Simulation summary

rev-vdW-DF2 predicts that H2O adsorbed on the bare (110) facet of Nb (undissociated, 0.81 molecules/nm²) (remark: at best metastable, as a reacted form is lower in r2SCAN+rVV10) has a shortest O(adsorbate)-Nb(surface) bond length of 2.45 angstrom.
rev-vdW-DF2 gives adsorbed SiClOCH3 on Si-terminated NbSi2(10-12) a shortest adsorbate-to-substrate O–Nb bond distance of 2.47 angstrom, a shortest adsorbate-to-substrate Si–Nb bond distance of 2.47 angstrom, a minimum Si(ads)-Si(surf) bond distance of 2.54 angstrom, a length of the C–H bond in the adsorbed state of 1.10 angstrom, a length of the C–O bond in the adsorbed state of 1.45 angstrom and a length of the O–Si bond in the adsorbed state of 1.70 angstrom.